| Formula | Symmetry | Case | Functional | Remark | Highest zone-center phonon frequency [cm⁻¹] |
|---|---|---|---|---|---|
| MnFe2Co3 | P4/mmm | +2.4% biaxial strain in the (110) plane | MEAM (force field) | without LO-TO splitting | 284 |